First-principles data

* RbLaF4 (P21/m), temperature: 300: Boltzmann equation in PET-MAD, on a structure that the potential relaxed and DFT didn't share of the lattice thermal conductivity that is tunnelling between modes at 300 K by the Boltzmann equation in a learned potential 19 %, share of the heat-carrying phonons' scattering that is by four-phonon collisions at 300 K by the Boltzmann equation in a learned potential 9 %, free path beyond which half of the heat is carried at 300 K by the Boltzmann equation in a learned potential 6.5 nm
* delafossite copper indium oxide, temperature: 300: Boltzmann equation in PET-MAD, on a structure that the potential relaxed and DFT didn't share of the lattice thermal conductivity that is tunnelling between modes at 300 K by the Boltzmann equation in a learned potential 1 %, share of the heat-carrying phonons' scattering that is by four-phonon collisions at 300 K by the Boltzmann equation in a learned potential 8 %, free path beyond which half of the heat is carried at 300 K by the Boltzmann equation in a learned potential 64.2 nm
* Tm4Bi2UO12 (P-1, triclinic), temperature: 300: Boltzmann equation in PET-OMat, on a structure that the potential relaxed and DFT didn't share of the lattice thermal conductivity that is tunnelling between modes at 300 K by the Boltzmann equation in a learned potential 20 %, share of the heat-carrying phonons' scattering that is by four-phonon collisions at 300 K by the Boltzmann equation in a learned potential 6 %, free path beyond which half of the heat is carried at 300 K by the Boltzmann equation in a learned potential 19.4 nm
* VO(PO4) (P4/n), temperature: 300: Boltzmann equation in PET-MAD, on a structure that the potential relaxed and DFT didn't share of the lattice thermal conductivity that is tunnelling between modes at 300 K by the Boltzmann equation in a learned potential 4 %, share of the heat-carrying phonons' scattering that is by four-phonon collisions at 300 K by the Boltzmann equation in a learned potential 8 %, free path beyond which half of the heat is carried at 300 K by the Boltzmann equation in a learned potential 27.5 nm
* CaYPS (R3m, rhombohedral), temperature: 300: Boltzmann equation in PET-MAD, on a structure that the potential relaxed and DFT didn't share of the lattice thermal conductivity that is tunnelling between modes at 300 K by the Boltzmann equation in a learned potential 1 %, share of the heat-carrying phonons' scattering that is by four-phonon collisions at 300 K by the Boltzmann equation in a learned potential 10 %, free path beyond which half of the heat is carried at 300 K by the Boltzmann equation in a learned potential 22.2 nm
* Co2TeO6 (P-31m, trigonal), temperature: 300: Boltzmann equation in PET-MAD, on a structure that the potential relaxed and DFT didn't share of the lattice thermal conductivity that is tunnelling between modes at 300 K by the Boltzmann equation in a learned potential 1 %, share of the heat-carrying phonons' scattering that is by four-phonon collisions at 300 K by the Boltzmann equation in a learned potential 2 %, free path beyond which half of the heat is carried at 300 K by the Boltzmann equation in a learned potential 77.2 nm
* Cs2HfO3 (Cmcm, orthorhombic), temperature: 300: Boltzmann equation in PET-MAD, on a structure that the potential relaxed and DFT didn't share of the lattice thermal conductivity that is tunnelling between modes at 300 K by the Boltzmann equation in a learned potential 13 %, share of the heat-carrying phonons' scattering that is by four-phonon collisions at 300 K by the Boltzmann equation in a learned potential 20 %, free path beyond which half of the heat is carried at 300 K by the Boltzmann equation in a learned potential 3.3 nm
* β-cadmium orthotellurate, temperature: 300: Boltzmann equation in PET-MAD, on a structure that the potential relaxed and DFT didn't share of the lattice thermal conductivity that is tunnelling between modes at 300 K by the Boltzmann equation in a learned potential 8 %, share of the heat-carrying phonons' scattering that is by four-phonon collisions at 300 K by the Boltzmann equation in a learned potential 12 %, free path beyond which half of the heat is carried at 300 K by the Boltzmann equation in a learned potential 53.2 nm
* lanthanum oxyfluoride (LaOF) (P4/nmm, tetragonal), temperature: 300: Boltzmann equation in PET-MAD, on a structure that the potential relaxed and DFT didn't share of the lattice thermal conductivity that is tunnelling between modes at 300 K by the Boltzmann equation in a learned potential 3 %, share of the heat-carrying phonons' scattering that is by four-phonon collisions at 300 K by the Boltzmann equation in a learned potential 6 %, free path beyond which half of the heat is carried at 300 K by the Boltzmann equation in a learned potential 15.6 nm
* SrScBO4 (Pnma, orthorhombic), temperature: 300: Boltzmann equation in PET-MAD, on a structure that the potential relaxed and DFT didn't share of the lattice thermal conductivity that is tunnelling between modes at 300 K by the Boltzmann equation in a learned potential 6 %, share of the heat-carrying phonons' scattering that is by four-phonon collisions at 300 K by the Boltzmann equation in a learned potential 8 %, free path beyond which half of the heat is carried at 300 K by the Boltzmann equation in a learned potential 18.3 nm
* LiTaS2 (P63/mmc, hexagonal), temperature: 300: Boltzmann equation in PET-MAD, on a structure that the potential relaxed and DFT didn't share of the lattice thermal conductivity that is tunnelling between modes at 300 K by the Boltzmann equation in a learned potential 2 %, share of the heat-carrying phonons' scattering that is by four-phonon collisions at 300 K by the Boltzmann equation in a learned potential 17 %, free path beyond which half of the heat is carried at 300 K by the Boltzmann equation in a learned potential 23.6 nm
* LuTaN2 (R3m, rhombohedral), temperature: 300: Boltzmann equation in PET-MAD, on a structure that the potential relaxed and DFT didn't share of the lattice thermal conductivity that is tunnelling between modes at 300 K by the Boltzmann equation in a learned potential 0.0 %, share of the heat-carrying phonons' scattering that is by four-phonon collisions at 300 K by the Boltzmann equation in a learned potential 15 %, free path beyond which half of the heat is carried at 300 K by the Boltzmann equation in a learned potential 133.0 nm
* orthorhombic Ca2Si (Pnma), temperature: 300: Boltzmann equation in PET-MAD, on a structure that the potential relaxed and DFT didn't share of the lattice thermal conductivity that is tunnelling between modes at 300 K by the Boltzmann equation in a learned potential 11 %, share of the heat-carrying phonons' scattering that is by four-phonon collisions at 300 K by the Boltzmann equation in a learned potential 7 %, free path beyond which half of the heat is carried at 300 K by the Boltzmann equation in a learned potential 13.3 nm
* yttrium orthophosphate (YPO4) (I41/amd, tetragonal), temperature: 300: Boltzmann equation in PET-MAD, on a structure that the potential relaxed and DFT didn't share of the lattice thermal conductivity that is tunnelling between modes at 300 K by the Boltzmann equation in a learned potential 2 %, share of the heat-carrying phonons' scattering that is by four-phonon collisions at 300 K by the Boltzmann equation in a learned potential 6 %, free path beyond which half of the heat is carried at 300 K by the Boltzmann equation in a learned potential 41.1 nm
* CaNb2O4 (Pbcm, orthorhombic), temperature: 300: Boltzmann equation in PET-MAD, on a structure that the potential relaxed and DFT didn't share of the lattice thermal conductivity that is tunnelling between modes at 300 K by the Boltzmann equation in a learned potential 2 %, share of the heat-carrying phonons' scattering that is by four-phonon collisions at 300 K by the Boltzmann equation in a learned potential 5 %, free path beyond which half of the heat is carried at 300 K by the Boltzmann equation in a learned potential 40.9 nm
* SrB2S4 (I422, tetragonal), temperature: 300: Boltzmann equation in PET-MAD, on a structure that the potential relaxed and DFT didn't share of the lattice thermal conductivity that is tunnelling between modes at 300 K by the Boltzmann equation in a learned potential 3 %, share of the heat-carrying phonons' scattering that is by four-phonon collisions at 300 K by the Boltzmann equation in a learned potential 6 %, free path beyond which half of the heat is carried at 300 K by the Boltzmann equation in a learned potential 19.4 nm
* LaYO2Te (P4/nmm, tetragonal), temperature: 300: Boltzmann equation in PET-MAD, on a structure that the potential relaxed and DFT didn't share of the lattice thermal conductivity that is tunnelling between modes at 300 K by the Boltzmann equation in a learned potential 2 %, share of the heat-carrying phonons' scattering that is by four-phonon collisions at 300 K by the Boltzmann equation in a learned potential 10 %, free path beyond which half of the heat is carried at 300 K by the Boltzmann equation in a learned potential 25.2 nm
* LiNbO3-type ZnTiO3 (R3c), temperature: 300: Boltzmann equation in PET-MAD, on a structure that the potential relaxed and DFT didn't share of the lattice thermal conductivity that is tunnelling between modes at 300 K by the Boltzmann equation in a learned potential 12 %, share of the heat-carrying phonons' scattering that is by four-phonon collisions at 300 K by the Boltzmann equation in a learned potential 11 %, free path beyond which half of the heat is carried at 300 K by the Boltzmann equation in a learned potential 26.4 nm
* Ba4HgZnAs4 (I222), temperature: 300: Boltzmann equation in PET-MAD, on a structure that the potential relaxed and DFT didn't share of the lattice thermal conductivity that is tunnelling between modes at 300 K by the Boltzmann equation in a learned potential 23 %, share of the heat-carrying phonons' scattering that is by four-phonon collisions at 300 K by the Boltzmann equation in a learned potential 7 %, free path beyond which half of the heat is carried at 300 K by the Boltzmann equation in a learned potential 14.2 nm
* Ca2CuBe2As3 (P3m1, trigonal), temperature: 300: Boltzmann equation in PET-MAD, on a structure that the potential relaxed and DFT didn't share of the lattice thermal conductivity that is tunnelling between modes at 300 K by the Boltzmann equation in a learned potential 2 %, share of the heat-carrying phonons' scattering that is by four-phonon collisions at 300 K by the Boltzmann equation in a learned potential 8 %, free path beyond which half of the heat is carried at 300 K by the Boltzmann equation in a learned potential 25.4 nm
* La2O2Se (I4/mmm), temperature: 300: Boltzmann equation in PET-MAD, on a structure that the potential relaxed and DFT didn't share of the lattice thermal conductivity that is tunnelling between modes at 300 K by the Boltzmann equation in a learned potential 1 %, share of the heat-carrying phonons' scattering that is by four-phonon collisions at 300 K by the Boltzmann equation in a learned potential 12 %, free path beyond which half of the heat is carried at 300 K by the Boltzmann equation in a learned potential 20.7 nm
* LiCu2TaSe4 (P-42m, tetragonal), temperature: 300: Boltzmann equation in PET-MAD, on a structure that the potential relaxed and DFT didn't share of the lattice thermal conductivity that is tunnelling between modes at 300 K by the Boltzmann equation in a learned potential 1 %, share of the heat-carrying phonons' scattering that is by four-phonon collisions at 300 K by the Boltzmann equation in a learned potential 18 %, free path beyond which half of the heat is carried at 300 K by the Boltzmann equation in a learned potential 72.9 nm
* LiHgGaF6 (P-31c, trigonal), temperature: 300: Boltzmann equation in PET-MAD, on a structure that the potential relaxed and DFT didn't share of the lattice thermal conductivity that is tunnelling between modes at 300 K by the Boltzmann equation in a learned potential 23 %, share of the heat-carrying phonons' scattering that is by four-phonon collisions at 300 K by the Boltzmann equation in a learned potential 11 %, free path beyond which half of the heat is carried at 300 K by the Boltzmann equation in a learned potential 10.6 nm
* Rb2Na3TaO5 (C2/c, monoclinic), temperature: 300: Boltzmann equation in PET-MAD, on a structure that the potential relaxed and DFT didn't share of the lattice thermal conductivity that is tunnelling between modes at 300 K by the Boltzmann equation in a learned potential 22 %, share of the heat-carrying phonons' scattering that is by four-phonon collisions at 300 K by the Boltzmann equation in a learned potential 11 %, free path beyond which half of the heat is carried at 300 K by the Boltzmann equation in a learned potential 7.6 nm
* Ca3LaBi3 (R3c), temperature: 300: Boltzmann equation in PET-MAD, on a structure that the potential relaxed and DFT didn't share of the lattice thermal conductivity that is tunnelling between modes at 300 K by the Boltzmann equation in a learned potential 9 %, share of the heat-carrying phonons' scattering that is by four-phonon collisions at 300 K by the Boltzmann equation in a learned potential 7 %, free path beyond which half of the heat is carried at 300 K by the Boltzmann equation in a learned potential 27.3 nm
* BeSc2S4 (Fd-3m, cubic), temperature: 300, grain: 50: Boltzmann equation in PET-MAD, on a structure that the potential relaxed and DFT didn't share of the lattice thermal conductivity that is tunnelling between modes at 300 K by the Boltzmann equation in a learned potential 2 %, share of the heat-carrying phonons' scattering that is by four-phonon collisions at 300 K by the Boltzmann equation in a learned potential 4 %, free path beyond which half of the heat is carried at 300 K by the Boltzmann equation in a learned potential 56.0 nm, mean lattice thermal conductivity in grains of 50 nm at 300 K by the Boltzmann equation in a learned potential 5.61 W/(m K)
* KSbSe2 (C2/c, monoclinic), temperature: 300: Boltzmann equation in PET-MAD, on a structure that the potential relaxed and DFT didn't share of the lattice thermal conductivity that is tunnelling between modes at 300 K by the Boltzmann equation in a learned potential 17 %, share of the heat-carrying phonons' scattering that is by four-phonon collisions at 300 K by the Boltzmann equation in a learned potential 12 %, free path beyond which half of the heat is carried at 300 K by the Boltzmann equation in a learned potential 7.0 nm
* In6MoO12 (R-3, rhombohedral), temperature: 300: Boltzmann equation in PET-MAD, on a structure that the potential relaxed and DFT didn't share of the lattice thermal conductivity that is tunnelling between modes at 300 K by the Boltzmann equation in a learned potential 40 %, share of the heat-carrying phonons' scattering that is by four-phonon collisions at 300 K by the Boltzmann equation in a learned potential 6 %, free path beyond which half of the heat is carried at 300 K by the Boltzmann equation in a learned potential 7.5 nm
* rubidium sulphide (Rb2S) (Fm-3m, cubic), temperature: 300: Boltzmann equation in PET-MAD, on a structure that the potential relaxed and DFT didn't share of the lattice thermal conductivity that is tunnelling between modes at 300 K by the Boltzmann equation in a learned potential 3 %, share of the heat-carrying phonons' scattering that is by four-phonon collisions at 300 K by the Boltzmann equation in a learned potential 18 %, free path beyond which half of the heat is carried at 300 K by the Boltzmann equation in a learned potential 33.5 nm
* NaReN2 (P63/mmc), temperature: 300: Boltzmann equation in PET-MAD, on a structure that the potential relaxed and DFT didn't share of the lattice thermal conductivity that is tunnelling between modes at 300 K by the Boltzmann equation in a learned potential 0.0 %, share of the heat-carrying phonons' scattering that is by four-phonon collisions at 300 K by the Boltzmann equation in a learned potential 8 %, free path beyond which half of the heat is carried at 300 K by the Boltzmann equation in a learned potential 114.4 nm
* PbSb2O6-type calcium metaantimonate, temperature: 300: Boltzmann equation in PET-MAD, on a structure that the potential relaxed and DFT didn't share of the lattice thermal conductivity that is tunnelling between modes at 300 K by the Boltzmann equation in a learned potential 2 %, share of the heat-carrying phonons' scattering that is by four-phonon collisions at 300 K by the Boltzmann equation in a learned potential 5 %, free path beyond which half of the heat is carried at 300 K by the Boltzmann equation in a learned potential 53.0 nm
* BaZn2P2 (I4/mmm, tetragonal), temperature: 300: Boltzmann equation in PET-MAD, on a structure that the potential relaxed and DFT didn't share of the lattice thermal conductivity that is tunnelling between modes at 300 K by the Boltzmann equation in a learned potential 3 %, share of the heat-carrying phonons' scattering that is by four-phonon collisions at 300 K by the Boltzmann equation in a learned potential 18 %, free path beyond which half of the heat is carried at 300 K by the Boltzmann equation in a learned potential 21.5 nm